Computed values

1. reaction H2* + O* → OH* + H* on Si-terminated Mo3Si(110) precovered with 14.8 O per nm², slab cell with a surface area of 1.35 nm²: r2SCAN+rVV10//rev-vdW-DF2 (remark: the same calculation in rev-vdW-DF2 missed its lab check on clean surfaces' barriers; the surface itself rearranges; the layer rearranges into a higher form than its reference, and a lower one may exist; the layer has a lower arrangement that the search missed) reverse activation barrier from the separately adsorbed products 2.72 eV